HfZnAl2 in P4/mmm; DFT-r2SCAN; spin polarisation of the current, negative for the minority spin: 0.00 %; lowest plasma frequency of any direction: 5.72 eV; highest plasma frequency of any direction: 6.13 eV; resistivity times mean free path: 14.4 10⁻¹⁶ Ω m²; resistivity times mean free path, along the best axis: 13.4 10⁻¹⁶ Ω m²; resistivity times mean free path, along the worst axis: 14.9 10⁻¹⁶ Ω m²